CoGa2Al6 (P-62m) | BEEF-vdW | ΔHf -0.14 eV per atom